DFT results

When the gallium self-interstitial next to gallium-site boron in gallium nitride (GaN) (charge 0, spin 1/2, about Cs symmetry, nucleus: B with 1 N at 1.32 Å and 2 Ga at 2.00 to 2.02 Å, part of the defect, 1.32 Å from the atom with the most spin) is calculated with DD-PBE0 on HSE06 geometries, the isotropic component of the boron-11 hyperfine interaction is -22.7 MHz, the dipolar hyperfine coupling T of ¹¹B (A∥ = a_iso + 2T) is 16.8 MHz, the ¹¹B quadrupolar coupling constant CQ is 4.59 MHz and the integrated spin magnetization in the atom's Voronoi volume is 0.210 electrons. When an O atom (bonded to 3 In and 1 Zn; 3.61 Å from the defect) at an O vacancy (charge 0; the missing O was bonded to 3 In; nearest metals In at 1.3 Å, In at 1.7 Å, In at 3.4 Å, Zn at 3.5 Å and In at 3.5 Å) in a-In-Zn-O (cation ratio In:Zn = 2:1) is calculated with r²SCAN (remark: not checked against measurements; a learned potential made the glass; the structure isn't a minimum in HSE06; it may ionize in a larger cell; includes a lasting rearrangement of the glass; with the core hole its sign may differ), the O 1s binding energy shift without final-state effects, relative to the O average in the defect-free film is -0.37 eV and the change in the atom's initial-state O 1s binding energy on introducing the defect is -0.33 eV. We ran r²SCAN on a nitrogen vacancy next to aluminum-site silicon in aluminum nitride (AlN) (total spin moment of 0 μB in the 0 charge state and 1 μB in the -1 charge state) (remark: such values missed their lab check) and found that its reorganization energy in charge state 0, from the optimized geometry of charge state -1 is 0.79 eV, its Huang–Rhys factor in charge state 0, starting from the geometry of charge state -1 is 15, its effective vibrational energy ħΩ of the charge 0 state along the 0/-1 configuration coordinate is 45 meV, its reorganization energy in charge state -1, from the optimized geometry of charge state 0 is 0.79 eV, its Huang–Rhys factor in charge state -1, starting from the geometry of charge state 0 is 14 and its effective vibrational energy ħΩ of the charge -1 state along the 0/-1 configuration coordinate is 47 meV. When gallium-site titanium in monoclinic gallium oxide (at the Ga site with 6 O neighbors (average distance 2.00 Å), spin moment 0 μB in the +1 charge state and 1 μB in the 0 charge state) is calculated with HISS (remark: such barriers missed their lab check, and real ones can be far lower), the classical e⁻ capture barrier (CCD curve crossing, q_initial = +1) is 0.04 eV and the nonradiative electron capture barrier in the Marcus approximation, charge state +1 before capture is 0.05 eV. We ran r2SCAN+rVV10 on initially clean Si(111)-(2×2) adatom–rest-atom surface after adsorption of 11.7 Br atoms per nm² (1.53 nm² surface cell) (remark: a rebuilt layer, which a real surface needn't reach; this coverage is unstable against its neighbours, or a lower structure was missed; this method missed its lab check on level shifts) and found that its shift of the vacuum level from the unmodified surface, relative to the potential deep in the slab is 0.75 eV. When zirconium-site yttrium next to zirconium-site tantalum in monoclinic zirconia [#14] (charge -1, spin 1/2, about C1 symmetry, nucleus: Zr with 7 O at 2.05 to 2.28 Å, 3.43 Å from the atom with the most spin) is calculated with r2SCAN on HSE06 geometries (remark: hardly checked against measurements for such a metal; the isotropic part lacks core polarization; in a test radical the isotropic part was over 25% off the all-electron value), the ⁹¹Zr dipolar hyperfine term T (A∥ = a_iso + 2T) is 0.54 MHz. When one impact of a neutral 50 eV Ar atom on reconstructed, unterminated β-Si3N4(0001) slab (incident at 75° from the normal, on a line that passes 0.98 Å from N at the top and 1.38 Å from Si 0.6 Å below the top, slab at 0 K, depths below the host's highest atom, negative above it) is calculated with r2SCAN molecular dynamics (remark: one trajectory, not a mean), the projectile's kinetic energy 25.9 fs into the simulation is 49.72 eV, the projectile's kinetic energy 30.1 fs into the simulation is 49.56 eV, the projectile's kinetic energy 53.9 fs into the simulation is 38.24 eV, the projectile's kinetic energy 75 fs into the simulation is 37.16 eV, the projectile's kinetic energy 99.2 fs into the simulation is 37.63 eV and the projectile's kinetic energy 128.1 fs into the simulation is 37.66 eV. When an ordered monolayer of C6H6O (R-OH → RO* + ½ H2, R = phenyl) on clean TiN(100) surface is calculated with r2SCAN+rVV10 on rev-vdW-DF2 geometries (remark: not checked against measurements; a small difference, which magnifies errors; at one density or more, a ring has leant over, and binds through its carbons), the ΔE_rxn per additional molecule for a coverage change from 3.20 to 3.74 nm⁻² (exothermic if negative) is -0.4 eV. We ran ωB97M-V/SMD//B3LYP-D4 on Si(OH)2F-CH2SiH3 Si-C bond oxidation by aqueous H2O2, cluster model of SiC or SiCO (extra explicit H2O: 3, etchant: 1 mol/L, reaction type: multistep oxidation) (remark: this method missed its lab check) and found that its complexation free energy at 25 °C (reactant complex minus separated reactants) is 22.5 kJ mol⁻¹, its ΔGIM relative to the sum of the isolated reactants (adduct intermediate, T = 25 °C) is 68.0 kJ mol⁻¹ and its Gibbs free energy of the product complex relative to the separated reactants at 25 °C is -292.5 kJ mol⁻¹. When hydrolysis of Si-O in the SiF2-O linkage of the SiF2O(SiH2O) ring (cluster model of strained SiO2) by water with H3PO4 assisting, in aqueous solution (with 3 extra explicit water molecules and 1 M etchant, via an associative route other than the lowest route identified) is calculated with PBE0-D3(BJ)/SMD//B3LYP-D4 (remark: this method missed its lab check; rough, as a constrained structure stands in for a saddle), the overall free-energy barrier ΔG‡ (25 °C, largest climb from the reactants or any earlier minimum) is 26.0 kJ mol⁻¹. When interstitial H in amorphous In-W-O with an In/W atomic ratio of 5/1 (Δμ = 0 relative to ½H2, EF = CBM, sample 2 with 165 atoms) is calculated with HSE06 (remark: a learned potential made the glass; not checked against measurements), the defect formation energy at the lowest-energy site, q = +1 is -1.08 eV and the defect formation energy at the lowest-energy site (q = -1, only the hydride counted for q = -1) is 0.39 eV. We ran PW6B95-D3(BJ)//ωB97X-D3(BJ) on the gas-phase silylation SiH(N(CH3)2)3 + Si2H6 → CH3N(CH3)SiH(SiH3)N(CH3)CH3 + SiH3N(CH3)2 (remark: not checked against measurements) and found that its enthalpy barrier at 298 K with respect to the free reactants on the singlet potential energy surface is 148.7 kJ mol⁻¹. When BP:Be (F-43m, N_Be = 6.7×10²⁰ cm⁻³, 1.56% of B sites) (without spin-orbit coupling, periodic arrangement of neutral dopant atoms, undoped bulk r2SCAN cell dimensions) is calculated with TASK on r2SCAN geometries (remark: the same calculation in HSE06 missed its lab check), the computed band gap change of the undoped host at the same hole concentration in a jellium background is 0.010 eV, the conductivity effective mass of the undoped host with an equal hole concentration in jellium is 0.354 m0 and the unscreened Drude plasma frequency of the pure host with equivalent jellium-compensated hole doping is 1.62 eV. When the reaction Ru(acac)2(CO)2* → Ru(acac)(CO)2* + acac* on Ru(0001) precovered with 7.5 O per nm² (1.59 nm² cell, acac: acetylacetonate) is calculated with r2SCAN+rVV10//rev-vdW-DF2 (remark: the same calculation in rev-vdW-DF2 missed its lab check on clean surfaces' barriers; only an estimate, as no saddle converged), the barrier height from the adsorbed reactant to the transition state is 0.92 eV. We ran r2SCAN+rVV10 on the band of the O-H stretch of hydrogen-bonded OH bonded to Si (the lower in wavenumber of 2 such; one mode per cell) at the reacting site after the step O-H* + HfCl4 → O-HfCl3* + HCl on alpha-quartz SiO2(10-10) carrying 7.6 vicinal silanols per square nanometre (cell area 1.3 nm²) (remark: such values missed their lab check in r2SCAN+rVV10; the product may have lower forms; rough for a hydrogen-bonded group) and found that its Morse-corrected vibrational frequency is 3244 1/cm. When the gas-phase reaction MoCp2 + Si(OH)2(OSiH3)2 → MoH(OSi(OH)(OSiH3)2)Cp2 (second reactant: a molecular model of a geminal silanol; surface modeled: silica) is calculated with ωB97M-V//ωB97X-D3(BJ) (remark: not checked against measurements), the enthalpy change of the reaction at 298 K is -119.3 kJ mol⁻¹, the reaction Gibbs energy ΔrG at 100 °C and 1 bar is -33.4 kJ mol⁻¹, the reaction Gibbs energy ΔrG at 200 °C and 1 bar is -10.6 kJ mol⁻¹, the reaction Gibbs energy ΔrG at 300 °C and 1 bar is 12.1 kJ mol⁻¹ and the reaction Gibbs energy ΔrG at 400 °C and 1 bar is 34.6 kJ mol⁻¹.